Calculated properties

[self-consistent HSE06 on r2SCAN+rVV10 geometries] zero-bias junction of w-AlN(0001) with Ti-terminated TiN(111) on both sides, 8-cation-layer monodomain film, abrupt interfaces, NaCl-type TiN strained to match (remark: the same calculation in HSE06 missed its lab check; sensitive to spin; a hybrid is unreliable in the metal): Schottky barrier for electrons ΦBn (P away from the contact) = 2.27 eV, electron barrier Φe at the interface with positive bound polarization charge = 2.64 eV, hole barrier Φh at the interface with negative bound polarization charge = 3.41 eV, hole Schottky barrier height with polarization pointing toward the interface = 3.04 eV